Compound  Space group  Case  Functional  Result
CsNa₂BP₂  I4/mmm, no. 139  -  rev-vdW-DF2  volume 27.0 Å3/atom
CaNi₂Zn₂  I4/mmm, no. 139  wavelength: 633, thickness: 10  DFT-PBEsol  mean absorption cross section per unit volume of a small sphere in water at wavelengths from 400 to 700 nm 16.9 μm² per μm³; mean absorption cross section per unit volume of a small sphere in water at wavelengths from 700 to 1350 nm 4.6 μm² per μm³; imaginary part of the interband dielectric function averaged over 800–2500 nm 32.4
BaSn₂Te₂S  Pmn2₁, no. 31  -  DFT-r2SCAN  total magnetic moment per atom 0.00 μB/atom
Li₂BiInSe₄  I-4m2, no. 119  -  r2SCAN+rVV10  volume 22.8 Å3/atom
LiMgPtSi  F-43m, no. 216  -  DFT-PBEsol  ω_log 13.2 meV; clean-limit London penetration depth 37 nm; clean-limit coherence length 788 nm; Fermi-surface variation of the superconducting energy gap Δ 26 %; λ × mean-squared phonon energy 255 meV²
ordered GaSe₀.₅S₀.₅  Pnma, no. 62  -  r2SCAN+D4  formation energy from the elements -0.72 eV atom⁻¹
NaSrP  P-62m, no. 189  -  r2SCAN, of the electrons alone, at long wavelengths  optical birefringence 0.009; refraction index 2.590
CuCrF6  R-3  -  r2SCAN+U  energy of the lowest non-ferromagnetic order relative to the ferromagnetic state -136 meV per magnetic atom